Simulation summary

[HSE06+D3(BJ)] TlHSe in P-1: formation energy from the elements = -0.10 eV per atom
[DFT-PBEsol] Mg3HgSSe3 in Amm2 (remark: doubtful): static dielectric constant κ = 9.7